{"formula": "a free-standing (001) film of 6 cation layers cut from polar orthorhombic (Pca21) Hf0.5Zr0.5O2", "case": "polar axis c, Hf and Zr in alternate planes, 1×2 cell, with 2 × (OH⁻ added on the positive face and H⁺ added on the negative face), doped with 2 Sm for Hf and 1 O vacancy per 53 Å² cell, dopants in the middle layers", "xc": "r2SCAN on r2SCAN+rVV10 geometries", "remark": "not checked against measurements; the doped film is only metastable; includes a rearrangement of a face", "ΔE_sol for host + bixbyite Sm2O3 → Sm-doped host + monoclinic HfO2 [eV per Sm]": -0.048}